| Compound | Space group | Theory | Result |
|---|---|---|---|
| Sr-Ir-Ga compound SrIrGa$_{2}$ | Cmcm, no. 63 | r2SCAN | ε$_{2}$^inter(0.5 eV) 39; ε$_{2}$^inter(0.75 eV) 29; ε$_{2}$^inter(1 eV) 30; ε$_{2}$^inter(1.25 eV) 23; ε$_{2}$^inter(1.5 eV) 20; ε$_{2}$^inter(2 eV) 14 |
| Ti5Ir6Al | Immm | r2SCAN | mass density 13.4 g/cm3 |
| KPa$_{2}$S$_{3}$ (potassium protactinium sulfide) | P6$_{3}$/mmc, no. 194 | r2SCAN | ΔH$_{f}$ -1.79 eV per atom |
| Ca$_{2}$Rh$_{3}$As$_{2}$ (calcium rhodium arsenide) | C2/m, no. 12 | r2SCAN | absorption cross section per unit volume of a small sphere in water from 400 to 700 nm 20 μm²/μm³; absorption cross section per unit volume of a small sphere in water from 700 to 1350 nm 6.6 μm²/μm³ |
| As1 B1 Pt6 Sr2 | I4mm, no. 107 | r2SCAN | ε$_{2}$^inter(3 eV) 12; ε$_{2}$^inter(5 eV) 5.1 |
| C$_{9}$H$_{11}$N$_{3}$O$_{2}$S | P$\bar{1}$, no. 2 | r2SCAN+rVV10 | 2p orbital population per N atom (occupied states) 3.6; N 2p-band center vs. VBM (occupied states) -5.96 eV; 3p orbital population per S atom (occupied states) 4.5; S 3p-band center vs. VBM (occupied states) -1.76 eV |
| La2Rh3IrAs4 | P-4m2 | r2SCAN | 5d orbital population per Ir atom (occupied states) 7.9; iridium 5d band centre (filled states only, Fermi level at zero) -3.04 eV; 4s orbital population per As atom (occupied states) 1.5; arsenic 4s band centre (filled states only, Fermi level at zero) -11.99 eV; 4p orbital population per As atom (occupied states) 3.4; arsenic 4p band centre (filled states only, Fermi level at zero) -4.39 eV |
| K$_{3}$Ce$_{3}$ThSe$_{8}$ (potassium cerium thorium selenide) | R$\bar{3}$m, no. 166 | r2SCAN+rVV10 | computed bandgap 0.96 eV |
| Ca-Au-Sn compound Ca$_{4}$AuSn$_{8}$ | Pmm2, no. 25 | r2SCAN | Ca 3d projected DOS at the Fermi level (states/eV per Ca atom) 0.38; Au 5d projected DOS at the Fermi level (states/eV per Au atom) 0.085; Sn 5s projected DOS at the Fermi level (states/eV per Sn atom) 0.046; Sn 5p projected DOS at the Fermi level (states/eV per Sn atom) 0.44 |
| V-Fe-Zn compound VFeZn$_{2}$ | I4/mmm, no. 139 | r2SCAN | stiffness coefficient c$_{11}$ 249 GPa; stiffness coefficient c$_{12}$ 19.4 GPa; stiffness coefficient c$_{13}$ 94.5 GPa; stiffness coefficient c$_{33}$ 135 GPa; stiffness coefficient c$_{44}$ 112 GPa; stiffness coefficient c$_{66}$ 18.7 GPa |
| Zr2Ni2Pd2InAl | P-4m2 | r2SCAN | average Bader charge of Zr 1.63 e; average Bader charge of Ni -0.88 e; average Bader charge of Pd -1.41 e; average Bader charge of In 0.08 e; average Bader charge of Al 1.25 e |
| Sc-Mg-Co compound Sc$_{12}$MgCo$_{5}$ | Immm, no. 71 | r2SCAN | Fermi-level density of states 0.82 per eV per atom |
| ZrTi$_{3}$N$_{4}$ (zirconium titanium nitride) | Pm$\bar{3}$m, no. 221 | r2SCAN | stiffness coefficient c$_{11}$ 586 GPa; stiffness coefficient c$_{12}$ 130 GPa; stiffness coefficient c$_{44}$ 158 GPa |
| Mg$_{3}$WN$_{3}$ (magnesium tungsten nitride) | Cmcm, no. 63 | r2SCAN | ε$_{2}$^inter(3 eV) 7.1; ε$_{2}$^inter(5 eV) 6.1 |
| Ba1 K2 O12 S12 | P2/c, no. 13 | HSE06 | computed smallest direct band-gap energy E$_{g}$,dir 3.99 eV; computed electronic band gap E$_{g}$ with SOC included 3.95 eV |
| Sc-Mg-Cu-Al compound ScMgCu$_{4}$Al$_{2}$ | P4/mmm, no. 123 | r2SCAN | reflectance at 450 nm 53 %; reflectance at 550 nm 64 %; reflectance at 633 nm 64 %; reflectance at 650 nm 63 % |